With optB86b-vdW, we obtain for InAlSb2 (P3m1) (+4.5% biaxial strain in the (11-20) plane) a calculated bandgap of 0.00 eV.

With DFT-HSE06, we obtain for InAlGa2N2As2 (Pm) an enthalpy of formation of -0.37 eV per atom.

Calculations on V2ScLuO8 (I-4m2) with MS0 yield an enthalpy of formation of -3.12 eV per atom.

Calculations on Pd7Te (Fm-3m) with DFT-PBEsol yield a bulk modulus B_0 of 184 GPa.

With DFT-HSE06, we obtain for Ti2MoPd3Ge3 (Amm2) a calculated bandgap of 0.00 eV.

Calculations on AlScN2 (R3m) (under an applied pressure of 12 GPa) with PBE0 yield a calculated bandgap of 4.95 eV.

With DFT-PBEsol, we obtain for B2 PdMn (+1.2% biaxial strain parallel to (001)) (remark: not the ground state; without LO-TO splitting) a highest phonon wavenumber at q = 0 (without LO–TO splitting) of 215 1/cm.

With EAM (force field), we obtain for CuNiZr4 (P4/mmm) a volume per atom of 18.2 Å3/atom.

Calculations on LaFAt2 (R3m) with rVV10 yield a volume per atom of 33.2 Å3/atom.

Calculations on MoTaTi6Ge4 (C2/m) with DFT-PBEsol yield a v_L (polycrystal) of 5.620 km/s, a transverse sound velocity v_t of the polycrystalline aggregate of 2.921 km/s and a Θ_D (elastic) of 391.4 K.

With DFT-PBEsol, we obtain for Ba2SbZnN (P4/mmm) (remark: without LO-TO splitting) a highest phonon wavenumber at q = 0 (without LO–TO splitting) of 318 1/cm.

With MACE-MPA-0 (machine-learned potential), we obtain for ZrCu2Te3 (C2/m) (under an applied pressure of 6 GPa) a volume per atom of 22.6 Å3/atom.